Computed values

- MgIrP (P21/c): PET-MAD-S 1.6 (machine-learned potential) (remark: without LO-TO splitting) highest zone-center phonon frequency 456 cm⁻¹
- Sr2AuIn3 (Cm): PBEsol (remark: without LO-TO splitting) highest zone-center phonon frequency 150 cm⁻¹
- MgScZr2 (P4mm): PBEsol (remark: without LO-TO splitting) highest zone-center phonon frequency 233 cm⁻¹
- VWCr2 (Fm-3m): PBEsol (remark: without LO-TO splitting) highest zone-center phonon frequency 314 cm⁻¹
- In2GeTe6 (C2/c): r2SCAN (remark: without LO-TO splitting) highest zone-center phonon frequency 238 cm⁻¹
- TiTaB3 (Cmcm): MACE-MPA-0 (machine-learned potential) (remark: without LO-TO splitting) highest zone-center phonon frequency 859 cm⁻¹
- HfTi4C2N3 (C2/m): PET-OMAD-S (machine-learned potential) (remark: without LO-TO splitting) highest zone-center phonon frequency 690 cm⁻¹
- ZrTiAg (I4mm): EAM (force field) (remark: without LO-TO splitting) highest zone-center phonon frequency 222 cm⁻¹
- Y3Si (Pnma): PBEsol (remark: without LO-TO splitting) highest zone-center phonon frequency 284 cm⁻¹
- Ti2Rh4Ni2B (I4/mmm): PBEsol (remark: without LO-TO splitting) highest zone-center phonon frequency 681 cm⁻¹
- Nb4W3Mo4 (C2/m): PBEsol (remark: without LO-TO splitting) highest zone-center phonon frequency 254 cm⁻¹
- ZrSe2I2 (C2/m): rVV10 (remark: without LO-TO splitting) highest zone-center phonon frequency 292 cm⁻¹
- CuGaGe (F-43m): PET-MAD-S 1.6 (machine-learned potential) (remark: without LO-TO splitting) highest zone-center phonon frequency 188 cm⁻¹
- WMoSSe3 (P21/m): MACE-MPA-0+D3(BJ) (machine-learned potential) (remark: without LO-TO splitting) highest zone-center phonon frequency 395 cm⁻¹
- Sn2Te2Se (R-3m): LDA (remark: without LO-TO splitting) highest zone-center phonon frequency 173 cm⁻¹
- CaZrO3 (R-3): rigid-ion Morse (force field) (remark: without LO-TO splitting) highest zone-center phonon frequency 760 cm⁻¹
- LaRhNiSi2 (I-4m2): MACE-MPA-0 (machine-learned potential) (remark: without LO-TO splitting) highest zone-center phonon frequency 310 cm⁻¹
- CoNi3 (R-3m): EAM (force field) (remark: without LO-TO splitting) highest zone-center phonon frequency 320 cm⁻¹
- MgCdZnSe3 (P3m1): PET-OMAD-S (machine-learned potential) (remark: without LO-TO splitting) highest zone-center phonon frequency 294 cm⁻¹
- LaMn6Sn4Ge2 (P6/mmm): PBEsol (remark: without LO-TO splitting) highest zone-center phonon frequency 254 cm⁻¹
- Ti3Rh2Pt2 (C2/m): PBEsol (remark: without LO-TO splitting) highest zone-center phonon frequency 287 cm⁻¹
- MoMn2Ga (P4/mmm): PBEsol (remark: without LO-TO splitting) highest zone-center phonon frequency 271 cm⁻¹
- MgNi2P2 (I4/mmm): PBEsol (remark: without LO-TO splitting) highest zone-center phonon frequency 490 cm⁻¹
- CoPdNi2 (P4/mmm): PET-OMat-S (machine-learned potential) (remark: without LO-TO splitting) highest zone-center phonon frequency 268 cm⁻¹